| Crystal | Space group | Method | Bulk modulus [GPa] |
|---|---|---|---|
| Ag2 Si1 Sn1 Sr1 | I4mm, #107 | PET-OMAD-S (machine-learned potential) | 66 |
| Al5 N3 O3 | Pmm2, #25 | DFT-PBEsol | 125 |
| Ca3GaN3 | P4/mmm | PET-MAD-S 1.6 (machine-learned potential) | 77 |
| Ge1 N8 Si3 Zn4 | P1, #1 | PET-MAD-S 1.6 (machine-learned potential) | 196 |
| Ag2 Cd1 Te4 Ti1 | I-42m, #121 | PET-OMat-S (machine-learned potential) | 39 |
| BaPd3Au2 | P6/mmm | PET-OMat-S (machine-learned potential) | 92 |
| Bi1 Ga4 P1 Sb2 | Pmm2, #25 | DFT-PBEsol | 54 |
| Ca1 S2 Sc1 | P63/mmc, #194 | DFT-PBEsol | 82 |
| Al1 Au2 La1 | R-3m, #166 | hybrid DFT (HSE06) | 87 |
| Co3 Ir1 Si4 | R3, #146 | DFT (r2SCAN) | 250 |
| Mo1 Rh3 Zn2 | P4/mmm, #123 | PET-OMat-S (machine-learned potential) | 194 |
| Ag1 In2 Nb1 | P4/mmm, #123 | hybrid DFT (HSE06) | 114 |